{"formula": "Y₅ScGa₂O₂", "sg": "Amm2", "xc": "HSEsol+SOC", "remark": "doubtful: it includes the strain energy of another functional's geometry", "ΔE_mix vs. Cmcm Y₃GaO and Cmcm Sc₃GaO [meV/atom]": 9.568}